DFT results

PdPtAu₄ [No. 38]
functional: DFT-r2SCAN
Pd 4d orbital occupancy per atom: 9.5
barycentre of the filled part of the Pd 4d band referenced to the Fermi energy: -1.98 eV
Pt 5d orbital occupancy per atom: 9.2
barycentre of the filled part of the Pt 5d band referenced to the Fermi energy: -2.38 eV
Au 5d orbital occupancy per atom: 9.7
barycentre of the filled part of the Au 5d band referenced to the Fermi energy: -4.11 eV

ScMg₁₄In [No. 123]
functional: DFT-r2SCAN
Sc 3d orbital occupancy per atom: 2.3
barycentre of the filled part of the Sc 3d band referenced to the Fermi energy: -0.91 eV
In 5s orbital occupancy per atom: 1.8
barycentre of the filled part of the In 5s band referenced to the Fermi energy: -5.52 eV
In 5p orbital occupancy per atom: 3.5
barycentre of the filled part of the In 5p band referenced to the Fermi energy: -2.72 eV

Mn₃TeS₈ [No. 166]
functional: r²SCAN+rVV10
Mn 3d orbital occupancy per atom: 5.3
barycentre of the filled part of the Mn 3d band referenced to the Fermi energy: -3.94 eV
Te 5s orbital occupancy per atom: 1.9
barycentre of the filled part of the Te 5s band referenced to the Fermi energy: -12.28 eV
Te 5p orbital occupancy per atom: 3.0
S 3p orbital occupancy per atom: 4.5

yavapaiite-type BaHf(PO₄)₂
functional: DFT-r2SCAN
O 2p orbital occupancy per atom: 5.1
VBM-referenced center of mass of the occupied O 2p partial DOS: -2.50 eV

Ta₂V₄C₃As₃ [No. 15]
functional: DFT-r2SCAN
Ta 5d orbital occupancy per atom: 3.9
V 3d orbital occupancy per atom: 3.9
barycentre of the filled part of the V 3d band referenced to the Fermi energy: -2.79 eV
C 2p orbital occupancy per atom: 3.3
barycentre of the filled part of the C 2p band referenced to the Fermi energy: -4.72 eV
As 4s orbital occupancy per atom: 1.6

aluminum vanadate [No. 82]
functional: DFT-r2SCAN
Al 3p orbital occupancy per atom: 0.6
VBM-referenced center of mass of the occupied Al 3p partial DOS: -3.05 eV
V 3d orbital occupancy per atom: 2.9
VBM-referenced center of mass of the occupied V 3d partial DOS: -3.21 eV
O 2p orbital occupancy per atom: 4.9
VBM-referenced center of mass of the occupied O 2p partial DOS: -2.07 eV

BaMg3Ag [P63/mmc]
functional: DFT-r2SCAN
Ba 5p orbital occupancy per atom: 6.0
barycentre of the filled part of the Ba 5p band referenced to the Fermi energy: -13.87 eV
Ag 4d orbital occupancy per atom: 9.9
barycentre of the filled part of the Ag 4d band referenced to the Fermi energy: -5.29 eV

Y₂Ir₂Sn [No. 15]
functional: DFT-r2SCAN
Y 4d orbital occupancy per atom: 2.0
barycentre of the filled part of the Y 4d band referenced to the Fermi energy: -2.68 eV
Ir 5d orbital occupancy per atom: 8.1
barycentre of the filled part of the Ir 5d band referenced to the Fermi energy: -2.80 eV
Sn 5s orbital occupancy per atom: 1.3
barycentre of the filled part of the Sn 5s band referenced to the Fermi energy: -8.27 eV

ordered In₀.₁₈₇₅Ga₀.₇₅Al₀.₀₆₂₅ [No. 123]
functional: DFT-r2SCAN
In 5s orbital occupancy per atom: 1.2
barycentre of the filled part of the In 5s band referenced to the Fermi energy: -4.66 eV
In 5p orbital occupancy per atom: 1.6
barycentre of the filled part of the In 5p band referenced to the Fermi energy: -4.13 eV
Ga 4s orbital occupancy per atom: 1.2
barycentre of the filled part of the Ga 4s band referenced to the Fermi energy: -5.33 eV

CsRb₂IrF₆ [No. 59]
functional: DFT-r2SCAN
Cs 5p orbital occupancy per atom: 5.9
VBM-referenced center of mass of the occupied Cs 5p partial DOS: -8.21 eV
Rb 4p orbital occupancy per atom: 6.0
VBM-referenced center of mass of the occupied Rb 4p partial DOS: -10.67 eV
Ir 5d orbital occupancy per atom: 7.0
VBM-referenced center of mass of the occupied Ir 5d partial DOS: -1.78 eV

Zr₃MnAl₃Ge₂ [No. 189]
functional: DFT-r2SCAN
Ge 4s orbital occupancy per atom: 1.2
barycentre of the filled part of the Ge 4s band referenced to the Fermi energy: -9.85 eV
Ge 4p orbital occupancy per atom: 3.1
barycentre of the filled part of the Ge 4p band referenced to the Fermi energy: -3.80 eV

KYS₂ [No. 166]
functional: r²SCAN+rVV10
K 3p orbital occupancy per atom: 6.0
VBM-referenced center of mass of the occupied K 3p partial DOS: -12.70 eV
Y 4d orbital occupancy per atom: 1.7
S 3p orbital occupancy per atom: 5.0
VBM-referenced center of mass of the occupied S 3p partial DOS: -1.43 eV

Sc₃Rh₂PdSn₃ [No. 189]
functional: DFT-r2SCAN
Sc 3d orbital occupancy per atom: 1.8
barycentre of the filled part of the Sc 3d band referenced to the Fermi energy: -2.13 eV
Rh 4d orbital occupancy per atom: 8.5
barycentre of the filled part of the Rh 4d band referenced to the Fermi energy: -2.41 eV
Pd 4d orbital occupancy per atom: 9.3
barycentre of the filled part of the Pd 4d band referenced to the Fermi energy: -4.03 eV

Zr₆RhPt [No. 148]
functional: DFT-r2SCAN
Zr 4d orbital occupancy per atom: 3.1
barycentre of the filled part of the Zr 4d band referenced to the Fermi energy: -1.49 eV
Rh 4d orbital occupancy per atom: 8.2
barycentre of the filled part of the Rh 4d band referenced to the Fermi energy: -2.54 eV
Pt 5d orbital occupancy per atom: 8.8
barycentre of the filled part of the Pt 5d band referenced to the Fermi energy: -3.69 eV

Gd2(BO3)F3 [P21/c]
functional: DFT-r2SCAN
O 2p orbital occupancy per atom: 4.9
VBM-referenced center of mass of the occupied O 2p partial DOS: -2.52 eV
F 2p orbital occupancy per atom: 5.6
VBM-referenced center of mass of the occupied F 2p partial DOS: -3.30 eV

LaMg4Ni2 [P42/mnm]
functional: DFT-r2SCAN
La 5d orbital occupancy per atom: 2.9
barycentre of the filled part of the La 5d band referenced to the Fermi energy: -1.98 eV
La 4f orbital occupancy per atom: 0.2
barycentre of the filled part of the La 4f band referenced to the Fermi energy: -1.40 eV
Ni 3d orbital occupancy per atom: 9.0
barycentre of the filled part of the Ni 3d band referenced to the Fermi energy: -1.71 eV

CrRhPt₂ [No. 123]
functional: DFT-r2SCAN
Cr 3d orbital occupancy per atom: 4.9
barycentre of the filled part of the Cr 3d band referenced to the Fermi energy: -2.25 eV
Rh 4d orbital occupancy per atom: 8.2
barycentre of the filled part of the Rh 4d band referenced to the Fermi energy: -2.80 eV
Pt 5d orbital occupancy per atom: 8.9
barycentre of the filled part of the Pt 5d band referenced to the Fermi energy: -3.94 eV

Mg₂AgAu₅ [No. 55]
functional: DFT-r2SCAN
Ag 4d orbital occupancy per atom: 9.9
barycentre of the filled part of the Ag 4d band referenced to the Fermi energy: -5.07 eV
Au 5d orbital occupancy per atom: 9.8
barycentre of the filled part of the Au 5d band referenced to the Fermi energy: -4.82 eV

orthorhombic inverse perovskite Ca₃SiO [No. 62]
functional: DFT-r2SCAN
Si 3p orbital occupancy per atom: 4.4
VBM-referenced center of mass of the occupied Si 3p partial DOS: -1.46 eV
O 2p orbital occupancy per atom: 5.4
VBM-referenced center of mass of the occupied O 2p partial DOS: -4.95 eV

C₁₁H₁₀Cu₂I₂N₂S [No. 2]
functional: r²SCAN+rVV10
N 2p orbital occupancy per atom: 3.3
VBM-referenced center of mass of the occupied N 2p partial DOS: -5.60 eV
H 1s orbital occupancy per atom: 0.6
VBM-referenced center of mass of the occupied H 1s partial DOS: -6.98 eV
Cu 3d orbital occupancy per atom: 9.8
VBM-referenced center of mass of the occupied Cu 3d partial DOS: -1.36 eV

NiAu₂Bi₄ [No. 166]
functional: r²SCAN+rVV10
Ni 3d orbital occupancy per atom: 9.0
barycentre of the filled part of the Ni 3d band referenced to the Fermi energy: -1.75 eV
Au 5d orbital occupancy per atom: 9.6
barycentre of the filled part of the Au 5d band referenced to the Fermi energy: -4.93 eV
Bi 6s orbital occupancy per atom: 1.9
barycentre of the filled part of the Bi 6s band referenced to the Fermi energy: -11.02 eV

C₂₂H₂₀Br₂N₄O₆S₂ [No. 2]
functional: r²SCAN+rVV10
N 2p orbital occupancy per atom: 3.3
VBM-referenced center of mass of the occupied N 2p partial DOS: -5.81 eV
S 3p orbital occupancy per atom: 1.6
VBM-referenced center of mass of the occupied S 3p partial DOS: -7.68 eV
Br 4p orbital occupancy per atom: 5.0
VBM-referenced center of mass of the occupied Br 4p partial DOS: -2.52 eV

LaGa₂AlS₆ [No. 15]
functional: DFT-r2SCAN
Al 3p orbital occupancy per atom: 1.6
S 3p orbital occupancy per atom: 4.7
VBM-referenced center of mass of the occupied S 3p partial DOS: -2.20 eV

MgPt₆Zn₈ [No. 148]
functional: DFT-r2SCAN
Pt 5d orbital occupancy per atom: 9.4
barycentre of the filled part of the Pt 5d band referenced to the Fermi energy: -3.31 eV
Zn 3d orbital occupancy per atom: 10
barycentre of the filled part of the Zn 3d band referenced to the Fermi energy: -7.20 eV